{"compound": "SnGe3Se4", "space_group": "P21/m, no. 11", "system": "free-standing 2D crystal, thickness of 2 layers", "method": "rev-vdW-DF2", "average nearest-neighbor distance ⟨dNN⟩ [Å]": 2.594, "height difference Δz between the highest and lowest atoms [Å]": 8.397, "average spacing between neighboring layers [Å]": 5.701}
{"compound": "GaIn2AsP2", "space_group": "Cc, no. 9", "method": "DFT (PBEsol)", "direction-averaged hole mass mh (harmonic mean) [m0]": 0.097, "arithmetic mean of the Voigt and Reuss shear moduli [GPa]": 35.49, "VRH Young's modulus [GPa]": 90.63, "highest Γ-point phonon frequency of the simulation cell [cm^-1]": 347.6, "ΔH_mix relative to Ga3AsP2 (Cc) and In3AsP2 (Cc) [meV atom⁻¹]": 9.885, "Poisson's ratio from the Hill-averaged bulk and shear moduli": 0.277}
{"compound": "rock-salt ScN", "space_group": "Fm-3m", "method": "DFT (PBE)", "a-axis lattice constant [Å]": 4.518, "density [g cm⁻³]": 4.248, "average nearest-neighbor distance ⟨dNN⟩ [Å]": 2.259, "mean bond length at the Sc site for 6-fold coordination [Å]": 2.259, "experiment": "a = 4.505 Å (NaCl type), density = 4.21 g/cm³ (B1)"}
{"compound": "Mg2InSn", "space_group": "Cmmm", "method": "PBE+D3(BJ)", "remark": "doubtful: the k-mesh, or the interpolation on it, may be too coarse", "DOS near EF (about ±0.4 eV) [states/eV per atom]": 0.378}
{"compound": "nickel copper antimonide NiCuSb2", "space_group": "P-3m1, no. 164", "system": "(10-10) surface plane, slab thickness = 10.5 Å", "method": "DFT (PBEsol)", "work function Φ [eV]": 4.49}
{"compound": "molybdenum rhenium telluride Mo3ReTe8", "space_group": "Pmm2, no. 25", "system": "point defect v_Mo (q = 0) (site 3 of 3), 24-site supercell", "method": "r²SCAN+rVV10", "DOS near EF (about ±0.4 eV) [states/eV per atom]": 0.437}
{"compound": "Hf-Au compound Hf2Au", "space_group": "I4/mmm, no. 139", "system": "point defect Ti_Hf, doped at 1 in 18, biaxially strained by -0.75% in the (001) plane", "method": "PET-MAD-S 1.6 (machine-learned potential)", "substitutional energy [eV]": 0.17}
{"compound": "trigonal NbLiO3", "system": "(11-20) surface plane, slab thickness = 10.1 Å", "method": "PET-OMAD-S (machine-learned potential)", "surface energy γ [J/m^2]": 1.11}
{"compound": "Li2CO3", "space_group": "C2/m", "method": "DFT (r2SCAN)", "remark": "doubtful: it includes the strain energy of another functional's geometry", "E_form [eV/atom]": -1.95, "experiment": "Li2CO3 (C2/c): formation enthalpy = -1215.9 kJ/mol, or -2.1003 eV/atom (298 K)"}
{"compound": "ZrHf5N6O3", "space_group": "Cm, no. 8", "method": "DFT (PBEsol)", "mean bond length at the Hf site for 4-fold coordination [Å]": 2.131, "mean bond length at the Zr site for 4-fold coordination [Å]": 2.086}
{"compound": "Ni2GeSi", "space_group": "Pmc21, no. 26", "method": "BLYP", "calculated energy gap [eV]": 0.00}
{"compound": "CoNiCu2", "space_group": "Pmmm", "method": "MACE-MPA-0 (machine-learned potential)", "V/N [Å³/atom]": 11.5}